At the DFT-r2SCAN level, AlY3GeSi4 in I41md, tetragonal shows a magnetic moment of 0.0 μB/atom. According to DFT-r2SCAN, ZnK2Sb in R3m, rhombohedral has a mass density of 2.61 g/cm^3, an energy relative to the most stable decomposition products of 149 meV per atom, a cohesive energy (E_coh) of 1.79 eV per atom and a N(EF) of 0.39 per eV per atom. According to DFT-r2SCAN, Al4NiMo in F222, orthorhombic has a magnetic moment of 0.0 μB/atom. According to DFT-r2SCAN, WScC2 in P63/mmc, hexagonal has an incompressibility of 269 GPa. According to r2SCAN with the gap of HSE06, with independent particles, Li8Mg3CdSi4Te16 in P-4 has a k_film(248 nm) of 1.55 and an index of refraction of the film at 248 nm of 2.77. According to r2SCAN+rVV10, BaTe2O4F2·H2O in C2/c, monoclinic has a mass density of 4.90 g/cm^3, an energy relative to the most stable decomposition products of 35 meV per atom and a cohesive energy (E_coh) of 4.17 eV per atom. At the DFT-r2SCAN level, MoV2HfSrO11 in Cc, monoclinic shows a mean atomic volume of 15 Å³ per atom. According to DFT-r2SCAN, Pt2Na2Ge in Immm, orthorhombic has a magnetic moment of 0.0 μB/atom. At the r2SCAN+rVV10 level, Be3MgSe4 in I-42m, tetragonal shows a G-modulus of 39 GPa and a Young's modulus E of 99 GPa. At the DFT-PBEsol level, Sn4AsSe3 in R-3m, rhombohedral shows a G-modulus of 25 GPa and a Young's modulus E of 65 GPa. At the DFT-PBEsol level, Co2Fe6Mn in C2/m, monoclinic shows a mean spin polarisation of the phonon-limited current of -2 %, a maximum spin polarization of the phonon-limited current over all directions of 15 %, an absolute value of the average spin polarisation of the phonon-limited current of 2 % and a phonon contribution to the resistivity at room temperature along the best-conducting axis of 16.48 μΩ·cm. According to DFT-r2SCAN, the (24-1) surface of Ag2AuGe2Si3P6 in Cm (remark: may be polar) has a surface energy per unit area of 1.0 J m⁻². At the the Boltzmann equation for a metal (on r2SCAN's electron-phonon coupling, with PBEsol's spin-orbit correction) level, Ge2Te3 in P-3m1, trigonal (spin-orbit: if heavy) shows an intrinsic (phonon-limited) resistivity ρe-ph at room temperature (r²SCAN plus SOC correction, if any) of 50.62 μΩ·cm, a phonon contribution to the resistivity at room temperature along the best-conducting axis of 43.90 μΩ·cm, an electrical resistivity anisotropy ratio (max/min) of 1.66, a r2SCAN electron mean free path at room temperature, including any spin-orbit correction of 3.9 nm, a τ_Drude (300 K, r2SCAN, SOC-corrected where applicable) of 5.3 fs and a r2SCAN resistivity of a square wire of width 8 nm at room temperature, including any spin-orbit correction of 59.7 μΩ·cm. According to DFT-r2SCAN, the (0001) surface of CaBeSi in P63/mmc has a surface energy per unit area of 1.3 J m⁻². According to r2SCAN+rVV10, RhH3 in Immm, orthorhombic has a mean atomic volume of 7 Å³ per atom. According to DFT-r2SCAN, HfZr2N4 in I-42d has a mean atomic volume of 11 Å³ per atom.